Computed values

ωB97M-V//PBE0-D3(BJ) predicts that the gas-phase reaction [Y(iPr)3]2 → 2 Y(iPr)3 (remark: not checked against measurements) has a dissociation enthalpy at 298 K of 218.6 kJ/mol, a Gibbs energy of reaction at 298 K and 1 bar of 151 kJ/mol, a Gibbs energy of reaction at 500 K and 1 bar of 106 kJ/mol and a Gibbs energy of reaction at 700 K and 1 bar of 63 kJ/mol.
HSE06 on r²SCAN+rVV10 geometries predicts that a substrate-free Hf0.5Zr0.5O2 film with a thickness of 4 cation layers, cut parallel to the (010) plane of the polar Pca21 crystal (P along c, Hf and Zr ordered on alternate planes, F substituted for 2 O per 27 Å² on each face, 2 F per O removed) (remark: not checked against measurements; it may have no barrier to the lower form; only metastable) has a surface energy (mean of both faces, relative to the crystal and free HF and H2O at 0 K) of -0.89 J/m2, an energy relative to the bulk monoclinic (P21/c) phase and free HF and H2O at 0 K of -301.4 meV per cation, an energy change from the bare film (per O replaced by 2 F, taking up HF and giving off H2O, negative if favorable) of -2.236 eV, a magnitude of the difference between its faces' vacuum levels of 2.25 eV and a change in ionisation energy from the bare film (from the bulk band edge, mean of both faces) of 1.30 eV.
r²SCAN+rVV10 predicts that W_3 on α-Al2O3(0001) with 15.3 μ-OH per nm² (hydroxylated surface) (lowest-energy structure found, unreacted with the surface) (remark: this method missed its lab check; rests on an intact structure that is metastable against reacting with the surface; the flat form isn't level) has a binding energy per atom against isolated adatoms (positive if bound) of 2.65 eV, an energy per atom relative to the bulk metal of 4.79 eV and a binding energy per atom against free atoms (positive if bound) of 3.56 eV.
a collision-limit estimate on ωB97M-V//PBE0-D3(BJ) predicts that the gas-phase reaction Bi(vinyl)Cl2 → BiCl2 + vinyl (remark: not checked against measurements) has a log10 of an upper bound on the high-pressure rate constant in s⁻¹ (200 °C) of -6.9, a log10 of an upper bound on the high-pressure rate constant in s⁻¹ (300 °C) of -2.5 and a log10 of an upper bound on the high-pressure rate constant in s⁻¹ (400 °C) of 0.7.
B2GP-PLYP-D3(BJ)//ωB97X-D3(BJ) gives the gas-phase dissociative ionization e⁻ + TaCl5(NHMe2) → TaCl5 + HNMe2⁺ + 2 e⁻ (remark: not checked against measurements) a thermochemical threshold energy at 0 K of 9.61 eV.
transition-state theory on r²SCAN+rVV10 gives the reaction [C5HF6O2]* + HfCp(NMe2)3 → NMe2* + [C5HF6O2]Hf(C5H5)(NMe2)2 (HfCp(NMe2)3 = (cyclopentadienyl)tris(dimethylamido)hafnium) at a full inhibitor layer of hexafluoroacetylacetone (enol) (bound by Hhfac + NH2* → C5HO2F6* + NH3; 1.7 per nm²) on amorphous Si3N4 film surface with NH2 and NH site densities of 4.3 and 4.3 nm⁻², respectively (1.16 nm² periodic slab, gas held at 10 Pa) (remark: not checked against measurements; a higher saddle may lie on the way; its edge-sharing tetrahedra may be unusually reactive; one patch of a glass that a learned potential made; the slab has a lower form; with estimated vibrations) a log10 of the net rate per site in s⁻¹, ignoring competing reactions (150 °C) of -32.5, a log10 of the net rate per site in s⁻¹, ignoring competing reactions (250 °C) of -27.1 and a log10 of the net rate per site in s⁻¹, ignoring competing reactions (350 °C) of -23.5.
optB88-vdW//rev-vdW-DF2 gives Rh(C2H4)2 on the mixed aluminum/rhodium-terminated RhAl (110) surface (remark: the same calculation in rev-vdW-DF2 missed its lab check) a formation energy (against Rh(s), CH4(g) and H2(g)) of 3.12 eV.
LAK on r²SCAN geometries gives a Ga atom (with a share of the trapped electrons; neighbours O at 1.87, 1.87 and 1.90 Å; nearest metal Ga at 2.58 Å; 1.6 Å from the defect) at an O vacancy (charge 0; the missing O was bonded to 1 In and 2 Ga; nearest metals Ga at 1.6 Å, Ga at 1.9 Å, In at 2.0 Å, Ga at 3.2 Å and In at 3.2 Å) in a-InGaO (In:Ga = 3:1) (remark: such values missed their lab check; a learned potential made the glass) a quadrupole coupling C_Q of ⁷¹Ga of -14.1 MHz and a field-gradient asymmetry η of 0.63.